First-principles data

Q: What does rev-vdW-DF2 give for the reaction HCOOH* → HCO* + OH* on Mo(321) precovered with 1.8 acac per nm² (1.67 nm² cell, acac: acetylacetonate) (remark: the layer has a lower arrangement that the search missed)?
A: The C-O bond length in the transition state (breaking bond) is 1.86 angstrom, the ν_imag of the transition state (magnitude, slab frozen) is 402 1/cm, the net QTAIM charge on the adsorbate in the transition state is -1.22 e and the zero-point energy contribution to the forward activation barrier is -0.07 eV.

Q: What does rev-vdW-DF2 give for the dissociation of adsorbed CH3CCHC(CH3)O into adsorbed CH3CCHCCH3 and O on the Co/Si-terminated CoSi2(110) surface?
A: The C-O bond length in the transition state (breaking bond) is 1.80 angstrom, the ν_imag of the transition state (magnitude, slab frozen) is 320 1/cm, the net QTAIM charge on the adsorbate in the transition state is -2.69 e and the zero-point energy contribution to the forward activation barrier is -0.10 eV.

Task: estimate the rev-vdW-DF2 result for the reaction HCHO* → CH2* + O* on Ru(0001) precovered with 1.3 PhEt per nm² (1.59 nm² cell, PhEt: ethylbenzene).
Answer: C-O bond length in the transition state (breaking bond) 1.94 angstrom, ν_imag of the transition state (magnitude, slab frozen) 490 1/cm, net QTAIM charge on the adsorbate in the transition state -0.90 e and zero-point energy contribution to the forward activation barrier 0.00 eV

Q: What does rev-vdW-DF2 give for adsorbed CH3OH splitting into adsorbed CH3 and OH on θ-CuAl2(101) (Al/Cu-terminated)?
A: The C-O bond length in the transition state (breaking bond) is 2.00 angstrom, the ν_imag of the transition state (magnitude, slab frozen) is 490 1/cm, the net QTAIM charge on the adsorbate in the transition state is -0.54 e and the zero-point energy contribution to the forward activation barrier is -0.11 eV.

Q: What does rev-vdW-DF2 give for the reaction CH3OH* → CH3* + OH* on Rh(211) precovered with 1.7 hfac per nm² (1.78 nm² cell, hfac: hexafluoroacetylacetonate) (remark: the layer has a lower arrangement that the search missed; the search may have missed a lower arrangement of the layer)?
A: The C-O bond length in the transition state (breaking bond) is 1.92 angstrom, the ν_imag of the transition state (magnitude, slab frozen) is 562 1/cm, the net QTAIM charge on the adsorbate in the transition state is -0.03 e and the zero-point energy contribution to the forward activation barrier is -0.13 eV.

Q: What does rev-vdW-DF2 give for adsorbed COOH splitting into adsorbed CO and OH on the C54-TiSi2(131) slab (Si/Ti-terminated, axes a < b < c)?
A: The C-O bond length in the transition state (breaking bond) is 1.90 angstrom, the ν_imag of the transition state (magnitude, slab frozen) is 264 1/cm, the net QTAIM charge on the adsorbate in the transition state is -1.44 e and the zero-point energy contribution to the forward activation barrier is -0.08 eV.

Task: estimate the rev-vdW-DF2 result for the Ir(111) surface step HCHO(a) → CH2(a) + O(a) (1.9 MeCp/nm² preadsorbed) (1.61 nm² surface supercell).
Answer: C-O bond length in the transition state (breaking bond) 2.18 angstrom, ν_imag of the transition state (magnitude, slab frozen) 344 1/cm, net QTAIM charge on the adsorbate in the transition state -0.80 e and zero-point energy contribution to the forward activation barrier -0.06 eV

Q: What does rev-vdW-DF2 give for *CCHCH2O → *CH2CHC + *O over Pt(111)?
A: The C-O bond length in the transition state (breaking bond) is 2.19 angstrom, the ν_imag of the transition state (magnitude, slab frozen) is 264 1/cm, the net QTAIM charge on the adsorbate in the transition state is -0.64 e and the zero-point energy contribution to the forward activation barrier is -0.06 eV.